{"formula": "Au-In-Ag compound Au2In3Ag", "sg": "No. 160", "xc": "TPSS", "density of states N(E) averaged over approximately E_F ± 0.2 eV [states/eV per atom]": 0.332}